First-principles data

Within r2SCAN+rVV10, the reaction O-SiCl3* + H → O-SiCl2* + HCl (ligand's removal by a hydrogen atom; following O-H* + SiCl4 → O-SiCl3* + HCl; the grafted Si is bonded to one O of the surface) on α-cristobalite SiO2(101) with 4.9 single silanols per nm² (1.63 nm² cell) is found to have a d(H–Cl) at the TS (bond formed) of 1.51 Å, a transition-state interatomic distance of the Si–Cl bond broken in the reaction of 2.29 Å and a lower-bound estimate of the transition structure's imaginary frequency of 398 cm^-1.